Computed values

formula	space group	system	method	remark	substitutional energy [eV]
orthorhombic LaIr2GeP	Cmme	Pb atom occupying a Ge lattice site, 1 in 6	PET-MAD-S 1.6 (machine-learned potential)	-	1.54
rhombohedral Pb4SnS2Se3	R3m	Bi atom occupying a Se lattice site (site 3 of 3), 1 in 12	r2SCAN+SOC	doubtful: it includes the strain energy of another functional's geometry	1.89
tetragonal indium sulfide In3S4	I41/amd	Ga atom occupying an In lattice site (6-fold site), 1 in 12	PET-OMat-S (machine-learned potential)	doubtful	0.15
MnP-type PdSi	-	Co atom occupying a Pd lattice site, 1 in 16	DFT-r2SCAN	-	0.30
infinite-layer SrCuO2	-	Sc atom occupying a Sr lattice site, 1 in 8	DFT-r2SCAN	-	-1.62
monoclinic LaSbO4	C2/c	Sr atom occupying a La lattice site, 1 in 8	DFT-HSE06	-	4.79
tetragonal intermetallic Ba2AuAg3Sn4	P-4m2	In atom occupying an Au lattice site, 1 in 4	PET-MAD-S 1.6 (machine-learned potential)	-	0.01
HfMo3Se2Te6	P3m1	As substituting for Te (site 5 of 6), 1 in 24	MACE-MPA-0 (machine-learned potential)	doubtful: it includes the strain energy of another functional's geometry	0.69